Computed values

RPBE//rev-vdW-DF2 predicts that an adlayer of OH on Si-terminated hexagonal MoSi2(10-11) (1.07 nm² cell) (remark: not checked against measurements; the surface itself rearranges; at best metastable in rev-vdW-DF2) has an average formation energy per adsorbate at a coverage of 16.9 nm⁻², relative to gas-phase H₂O and H₂ of -0.43 eV.
DD-RSH-CAM gives P substituting for Ge in alpha-quartz GeO₂ a nearest-neighbor P-O distance (charge state +1) of 1.51 angstrom, a P off-site displacement, q = +1 of 0.09 angstrom, a nearest-neighbor P-O distance (charge state -1) of 1.58 angstrom and a P off-site displacement, q = -1 of 0.10 angstrom.
r²SCAN on r²SCAN+rVV10 geometries gives a C atom (bonded to 2 H, C and Si) of intact adsorbed Si(nPr)(OMe)3 on bare Cu(111) (coverage 0.67 per nm²) (remark: the hole is probably overscreened in this small cell) a Q_Bader of C (final state, incl. core-hole charge) of -1.37 e and a screening electrons gained by the adsorbate with the core hole (Bader count, which overstates charge transfer) of 0.27.
r²SCAN+rVV10//rev-vdW-DF2 gives Rh(PF₃)₂(a) → Rh(PF₃)(a) + PF₃(a), RhAl(110), Al/Rh termination (remark: this method puts whole depositions too far uphill) a reaction energy relative to isolated adsorbed species, without coadsorbate interactions of -0.02 eV.
r²SCAN ΔSCF on r²SCAN+rVV10 geometries gives an N atom (in C10H24MoN3; bonded to C and Mo; accepting an H bond from O; one of 2 alike) of the adsorbed product of the step O-H* + Mo(NtBu)2(NMe2)2 → O-Mo(NtBu)2(NMe2)* + HNMe2 on α-cristobalite SiO2(101) with 4.9 single silanols per nm² (coverage 0.61 per nm²) (remark: its lab check passed, but had no case like this; the product may have lower forms) a binding energy Eb of the nitrogen 1s level with respect to the vacuum level of the surface without adsorbates (calibrated to one measured line) of 402.78 eV.
r²SCAN+rVV10 gives an isolated slab with 8 metal-atom layers built from bulk ferroelectric Pca21 Hf₀.₅Zr₀.₅O₂ in the (101) orientation (c as the polar axis, Hf layers alternating with Zr layers, each surface carrying 2 adsorbed H₂O per 37 Å²) (remark: not checked against measurements; it may have no barrier to the lower form; only metastable) a polar displacement at the film center normalized to the bulk value (along the bulk polar direction) of 60 %, an abs. IP polar displacement, cations vs. anions, film center of 0.180 angstrom and a mid-film polar displacement δz (cations relative to anions, z toward the positive face) of 0.061 angstrom.
r2SCAN predicts that an O atom (bonded to 3 In and 1 Zn; 2.64 Å from the defect) at an O vacancy (charge +2; the missing O was bonded to 2 In and 1 Ga; nearest metals In at 2.5 Å, In at 2.6 Å, Ga at 2.6 Å, Ga at 3.2 Å and Zn at 3.2 Å) in InGaZnO₄ (amorphous, quench rate = 3 K/ps) (remark: such values missed their lab check; a learned potential made the glass) has a ¹⁷O quadrupole coupling constant (C_Q) of -3.99 MHz and a quadrupole asymmetry parameter η of 0.33.
r²SCAN with HSE06 band edges predicts that interstitial P in cubic SrTiO3 (Pm-3m) (remark: a lower state may be missing; a further charge may be stable) has a lowest charge state that is stable of -1 e.
optB88-vdW//r²SCAN+rVV10 gives the reaction MoCp2H2 → MoH2(C5H5)* + C5H5* (MoCp2H2 = bis(cyclopentadienyl)dihydridomolybdenum) at a full inhibitor layer of acetylacetone (enol) (bound by Hacac → C5H7O2* + ½ H2; 3.4 per nm²), less one molecule per cell, on TiN(100) (clean surface) (A = 1.78 nm² per cell) (remark: not checked against measurements; a structure isn't fully relaxed; from a constrained structure, not a true saddle; its electronic state is in doubt) a transition-state energy relative to the separated reactants of 3.14 eV, an activation barrier relative to the adsorbed state of 3.79 eV and an increase in TS energy caused by the inhibitor, relative to the uninhibited surface, each at its best site of 5.09 eV.
optB88-vdW//rev-vdW-DF2 predicts that the decomposition of adsorbed HCl to adsorbed atomic Cl and H on silicon-terminated IrSi(011) (b < a < c axis convention) (remark: the same calculation in rev-vdW-DF2 missed its lab check) has an activation energy from the adsorbed reactant of 0.11 eV and a transition-state energy relative to the gas-phase reactant of -0.26 eV.
r²SCAN-D4//ωB97X-D3(BJ) predicts that the gas-phase dissociative ionization e⁻ + HfCpMe → HfCp + CH3⁺ + 2 e⁻ (remark: not checked against measurements) has a thermodynamic energy threshold E_thr at 0 K of 13.15 eV.
r²SCAN+rVV10//rev-vdW-DF2 predicts that an adlayer of chd on Al-terminated RuAl(100) (1.07 nm² cell, chd: 1,3-cyclohexadiene) (remark: not checked against measurements; a forced packing, past saturation) has an E_ads per adsorbate at 3.7 nm⁻² (average, negative = bound) of -0.86 eV.